Calculated properties

Formula & Symmetry & Case & Functional & Average outward movement of the atoms coordinating the defect site [Å] & Maximum host-atom displacement [Å] \\
\hline
monoclinic Tl$_{2}$CO$_{3}$ & C2/m, #12 & neutral O vacancy (V$_{\mathrm{O}}$) (site 2 of 2), 36 atoms/cell & r2SCAN meta-GGA & -0.412 & 1.919 \\
trigonal RbAg$_{3}$CdC$_{6}$N$_{6}$ & P312, #149 & neutral Cd-on-Ag antisite defect (Cd$_{\mathrm{Ag}}$), 34 atoms/cell & r2SCAN meta-GGA & -0.078 & 0.429 \\